Co1 Fe1 Pt1 V1 in Pmmm
functional: PBEsol+SOC
remark: doubtful
density of electronic states g(E) within roughly 0.2 eV on either side of the Fermi level: 0.606 states/eV per atom
largest on-site spin moment: 2.039 Bohr magnetons
highest atom-resolved orbital moment mL in absolute value: 0.061 Bohr magnetons